We ran r²SCAN on potassium copper phosphate [#64] and found that its highest phonon frequency is 1203 cm-1, its mean phonon frequency is 422 cm-1, its Debye temperature of the mean phonon frequency is 810 K, its widest phonon gap is 176 cm-1, its zero point energy is 78.6 meV/atom and its isochoric specific heat at 298 K is 0.625 J/(g K).
When NH$_4$B$_3$O$_5$ [#15] is calculated with r²SCAN, the highest phonon frequency is 3473 cm-1, the highest longitudinal phonon frequency at gamma is 3473 cm-1, the mean phonon frequency is 1013 cm-1, the Debye temperature of the mean phonon frequency is 1943 K, the widest phonon gap is 1370 cm-1 and the zero point energy is 188.3 meV/atom.
When MnLa$_2$O$_2$Se$_2$ [#36] is calculated with r²SCAN, the highest phonon frequency is 547 cm-1, the highest longitudinal phonon frequency at gamma is 545 cm-1, the mean phonon frequency is 201 cm-1, the Debye temperature of the mean phonon frequency is 386 K, the widest phonon gap is 38 cm-1 and the zero point energy is 37.4 meV/atom.
We ran r²SCAN on lithium strontium nitride (LiSrN) [#131] and found that its highest phonon frequency is 647 cm-1, its highest longitudinal phonon frequency at gamma is 647 cm-1, its mean phonon frequency is 290 cm-1, its Debye temperature of the mean phonon frequency is 557 K, its widest phonon gap is 102 cm-1 and its zero point energy is 54.0 meV/atom.
We ran r²SCAN+rVV10 on magnesium indium aluminum selenide (MgInAlSe$_4$) [#82] and found that its highest phonon frequency is 392 cm-1, its highest longitudinal phonon frequency at gamma is 392 cm-1, its mean phonon frequency is 180 cm-1, its Debye temperature of the mean phonon frequency is 345 K, its widest phonon gap is 44 cm-1 and its zero point energy is 33.5 meV/atom.
We ran r²SCAN+rVV10 on silver indium tin telluride (AgInSnTe$_4$) [#82] and found that its highest phonon frequency is 195 cm-1, its highest longitudinal phonon frequency at gamma is 195 cm-1, its mean phonon frequency is 103 cm-1, its Debye temperature of the mean phonon frequency is 198 K, its widest phonon gap is 12 cm-1 and its zero point energy is 19.2 meV/atom.
When ordered CdTe$_{0.25}$Se$_{0.75}$ [#160] is calculated with r²SCAN+rVV10, the highest phonon frequency is 201 cm-1, the highest longitudinal phonon frequency at gamma is 201 cm-1, the mean phonon frequency is 117 cm-1, the Debye temperature of the mean phonon frequency is 224 K, the widest phonon gap is 10 cm-1 and the zero point energy is 21.8 meV/atom.
We ran r²SCAN on aluminate sodalite Al$_6$Sr$_4$O$_{12}$S and found that its highest phonon frequency is 943 cm-1, its mean phonon frequency is 403 cm-1, its Debye temperature of the mean phonon frequency is 774 K, its widest phonon gap is 95 cm-1, its zero point energy is 75.0 meV/atom and its isochoric specific heat at 298 K is 0.559 J/(g K).
We ran r²SCAN on Li$_2$Cs$_2$SiO$_4$ [#2] and found that its highest phonon frequency is 976 cm-1, its highest longitudinal phonon frequency at gamma is 976 cm-1, its mean phonon frequency is 363 cm-1, its Debye temperature of the mean phonon frequency is 697 K, its widest phonon gap is 173 cm-1 and its zero point energy is 67.5 meV/atom.
We ran r²SCAN+rVV10 on C$_{18}$H$_{20}$CuN$_4$O$_6$ [#2] and found that its highest phonon frequency is 3212 cm-1, its mean phonon frequency is 1124 cm-1, its Debye temperature of the mean phonon frequency is 2157 K, its widest phonon gap is 1264 cm-1, its zero point energy is 209.1 meV/atom and its isochoric specific heat at 298 K is 0.998 J/(g K).
When ZnBa$_2$Si$_2$O$_7$ [#15] is calculated with r²SCAN, the highest phonon frequency is 1051 cm-1, the highest longitudinal phonon frequency at gamma is 1051 cm-1, the mean phonon frequency is 402 cm-1, the Debye temperature of the mean phonon frequency is 772 K, the widest phonon gap is 165 cm-1 and the zero point energy is 74.8 meV/atom.
We ran r²SCAN+rVV10 on zero-dimensional perovskite SnCs$_4$Br$_6$ and found that its highest phonon frequency is 140 cm-1, its highest longitudinal phonon frequency at gamma is 140 cm-1, its mean phonon frequency is 68 cm-1, its Debye temperature of the mean phonon frequency is 131 K, its widest phonon gap is 0 cm-1 and its zero point energy is 12.7 meV/atom.